DFT results

Task: estimate the HSE06 on r²SCAN geometries result for an In atom (neighbours O at 2.09, 2.10, 2.11, 2.12 and 2.15 Å; nearest metal Zn at 2.97 Å; 4.78 Å from the defect) at an O vacancy (charge +1; the missing O was bonded to 1 In and 2 Zn; nearest metals In at 1.9 Å, Zn at 2.4 Å, Zn at 2.7 Å, Ga at 3.2 Å and Ga at 3.4 Å) in low-density a-InGaZnO4 model with ρ = 4.75 g·cm⁻³ (remark: not checked against measurements; a learned potential made the glass; this method's Ga and In couplings were 30 to 70% too small in two measured radicals; the isotropic part lacks core polarization; this form is never the stable one in HSE06).
Answer: Fermi contact term for ¹¹⁵In 149 MHz, principal hyperfine parameter A_ii of ¹¹⁵In (smallest in magnitude) 148 MHz, intermediate-magnitude principal value of the ¹¹⁵In hyperfine tensor 148 MHz and principal ¹¹⁵In hyperfine coupling constant of greatest magnitude 151 MHz

Task: estimate the ωB97M-V//ωB97X-D3(BJ) result for the gas-phase dissociative electron attachment e⁻ + MoCpBr2 → MoBr2 + Cp⁻ (remark: not checked against measurements).
Answer: thermochemical onset at 0 K 2.06 eV

Task: estimate the hybrid DFT (HSE06) result for Y on Si's site in beta-Si3N4 (P63/m) (charge 0, spin 1/2, about Cs symmetry, nucleus: Si with 4 N at 1.71 to 1.75 Å, 1.73 Å from the atom with the most spin).
Answer: N↑ − N↓ in the atom's Voronoi cell -0.001 electrons, PAW-sphere s spin population of the atom -0.003 electrons, p-orbital spin population in the atom's PAW sphere -0.008 electrons and d-orbital spin population in the atom's PAW sphere 0.005 electrons

Q: What does DFT (r2SCAN) give for a Zr-for-Si substitution paired with a C-for-Si substitution in alpha-quartz SiO2 (No. 154) (charge 0, C1 symmetry, local vibrational mode: the highest of 5, in a phonon gap) (remark: its lab check passed, but had no case like this; the structure may be metastable in r2SCAN)?
A: The harmonic wavenumber is 1027 cm⁻¹ and the harmonic LVM frequency (defect carbon as ¹³C instead of ¹²C) is 1011 cm⁻¹.

Q: What does harmonic transition-state theory on optB88-vdW//rev-vdW-DF2 give for the step ZnCl(ad) + H(ad) → HCl(ad) + Zn(ad) on the W (110) facet (remark: the same calculation in rev-vdW-DF2 missed its lab check on barriers; no saddle was found on the path)?
A: The log10 of the site-normalized forward rate constant in s⁻¹ at unit coverages, 200 °C is -7.8, the log10 of the site-normalized forward rate constant in s⁻¹ at unit coverages, 300 °C is -3.6, the log10 of the site-normalized forward rate constant in s⁻¹ at unit coverages, 400 °C is -0.6 and the base-10 logarithm of the per-site reverse rate constant in s⁻¹ at 300 °C and unit coverages is 11.6.

Q: What does DFT (PBEsol) give for brookite TiO2 with 1 Mg for Ti and 1 O vacancy in 8 formula units (lowest arrangement found, stress-free) (remark: the same calculation in r2SCAN+rVV10 missed its lab check; these methods wrongly put other TiO2 phases below rutile; the brookite cell's phonons weren't tested)?
A: The total energy referenced to the rutile polymorph is -46.8 meV per formula unit.

Task: estimate the r²SCAN+rVV10 result for a surface Ru atom (bonded to 9 Ru, and to Cl of the adsorbate; 1.2 Å below the adsorbate-free surface's top heavy atom; one of 3 alike) beside reacted GeCl4 (split into Cl2Ge (on O and Ru) and 2 × Cl (on Ru)) on O(2×2)/Ru(0001) surface with hcp-site O at 1/4 ML coverage (coverage 0.99 per nm²) (remark: other products may be lower).
Answer: smallest bond length d(Ru–Ru) 2.57 angstrom, d_max(Ru–Ru) 2.72 angstrom and interatomic distance of the Ru-Cl bond (substrate to adsorbate) 2.44 angstrom

Q: What does DFT (r2SCAN) give for an O atom (bonded to 2 Ga and 1 Zn; 2.84 Å from the defect) at an O vacancy (charge +2; the missing O was bonded to 3 Ga; nearest metals Ga at 2.2 Å, Ga at 2.2 Å, Ga at 2.8 Å, Ga at 3.3 Å and Zn at 3.4 Å) in amorphous Ga-Zn oxide (Ga:Zn = 2:1) (remark: such values missed their lab check; a learned potential made the glass; includes a lasting rearrangement of the glass)?
A: The ¹⁷O quadrupole coupling C_Q (eQV_zz/h) is 5.67 MHz and the quadrupole asymmetry parameter η is 0.89.